First-principles data

We ran HSE06 on Zr2AuAg (Cmmm) (on the lattice of Zr2AuZn) and found that its density of states within about 0.2 eV of the Fermi energy is 0.706 states/eV per atom and its average v_F is 6.476 10⁵ m/s.

When AlIn₂NAs₂ (P3m1, No. 156) (lattice fixed to that of In₂AlNSb₂) is calculated with r2SCAN, the density of states within about 0.2 eV of the Fermi energy is 0.116 states/eV per atom.